Computed values

Crystal  Symmetry  System  Functional  Remark  Result
rhombohedral Ag3 S8 Sn1 Y3  R-3m  valence-band holes  r²SCAN+SOC  The undoped crystal's own electrons and holes change the coefficient by 10 μV/K or more up to 10¹⁹ per cm³ at 600 K and up to 10²⁰ at 900 K, and the second set's often at heavier doping and lower temperature too. Those values, of which some even have their sign reversed, hang on the gap, and on giving electrons and holes the same relaxation time. r2SCAN usually makes a gap too narrow. HSE06 gives these bands a gap of 1.05 eV  highest power factor over relaxation time (300 K) 19 ×10¹⁰ W/(m K² s); highest power factor over relaxation time (600 K) 39 ×10¹⁰ W/(m K² s); highest power factor over relaxation time (900 K) 60 ×10¹⁰ W/(m K² s)
hexagonal Al3 Sc1  P6_3/mmc  -  r²SCAN  -  superconducting gap 0.066 meV; London penetration depth 46 nm; coherence length 1400 nm; Sommerfeld coefficient with phonon enhancement 5.5 mJ/(K² mol of formula units); states of both spins at Fermi level 0.42 per eV per atom; plasma energy 5.0 eV